DFT results

- MgSc3Pd2 [No. 123], (1 1 0)-oriented surface, 4.7 Å slab: r²SCAN WF 3.50 eV
- titanium diselenide (TiSe2) [No. 194], sheet, 2L: r2SCAN+rVV10 (remark: doubtful) WF 5.70 eV
- Ti2Al [No. 194], (10-10)-oriented surface, 7.8 Å slab: HSE12s WF 4.03 eV
- Hf3Zr2S8Te2 [Cm], sheet, 1 layer: rVV10 WF 5.17 eV
- ScNi2Sb [No. 225], (1 1 0)-oriented surface, 8.7 Å slab: LDA WF 3.90 eV
- Zr5NbC6 [No. 12], (0 1 0)-oriented surface, 14.7 Å slab: optPBE-vdW WF 3.41 eV
- YPdGa2 [Cmcm], (010) surface, 15.0 Å film: HSE06 WF 3.34 eV
- rock salt gallium nitride [No. 225], (1 1 0)-oriented surface, 4.5 Å slab: HSE06 WF 4.84 eV [measured: GaN (P63mc): work function 4.1 eV]
- Zr2TaC2N [No. 156], (11-20)-oriented surface, 8.1 Å slab: r2SCAN+SOC WF 3.05 eV
- Ti3Ni5 [No. 123], (1 1 0)-oriented surface, 4.3 Å slab: PBEsol WF 4.27 eV
- RuPd2NiGe2 [No. 137], (1 0 0)-oriented surface, 7.3 Å slab: PBEsol WF 4.70 eV
- NbV3Te8 [No. 166], sheet, 2L: LDA (remark: doubtful: the cells may differ in a second way, such as a distortion that only some of them made, so their differences needn't come from the stated change) WF 5.03 eV